Task: estimate the RPBE result for the (115) surface of Ni15CuSb4 (space group P4/mmm).
Answer: ΔE_O (RPBE) 0.31 eV, ΔE_ads(CO) at the RPBE level -1.62 eV and E_ads(O) − E_ads(CO) (RPBE) 1.92 eV

Task: estimate the RPBE result for a (001)-oriented monoclinic Co3Ni2Pt surface (space group C2, monoclinic) (slab: large).
Answer: ΔE_O (RPBE) 0.96 eV

Task: estimate the RPBE result for a (101)-oriented tetragonal Ti4PdZnGa10 surface (space group P4/mmm, tetragonal).
Answer: ΔE_O (RPBE) -0.78 eV, ΔE_ads(CO) at the RPBE level -1.25 eV and E_ads(O) − E_ads(CO) (RPBE) 0.47 eV

Task: estimate the RPBE result for a (001)-oriented epsilon1-copper germanide surface.
Answer: ΔE_O (RPBE) 1.09 eV

Task: estimate the RPBE result for a (110)-oriented tetragonal W5Ge3 surface (space group I4/mcm, tetragonal).
Answer: ΔE_O (RPBE) -1.01 eV, ΔE_C (RPBE) 1.11 eV and DFT-RPBE ΔΔE_ads(C − O) 2.12 eV

Task: estimate the RPBE result for the (001) surface of TlCo3O6 (space group Cmcm) (remark: relaxed again to a c axis 19% longer than its try's).
Answer: ΔE_O (RPBE) 3.32 eV, ΔE_Cl (RPBE) 0.37 eV and DFT-RPBE ΔΔE_ads(O − Cl) 2.95 eV

Q: What does RPBE give for a (111)-oriented L12 CoNi3 surface (space group Pm-3m, cubic) (slab: large)?
A: The ΔE_O (RPBE) is 0.23 eV.

Task: estimate the RPBE result for a (010)-oriented monoclinic Fe3Ga2 surface (space group C2/m, monoclinic) (slab: large).
Answer: ΔE_O (RPBE) -0.47 eV